First-principles data

ε-In2S3, point defect Co_In, 1 out of 12
functional: DFT (r2SCAN)
a-axis lattice constant: 6.530 angstrom
c: 17.51 angstrom
average distance from the dopant site to its 6 nearest neighbors: 2.355 angstrom
change in average atomic volume: -3.338 %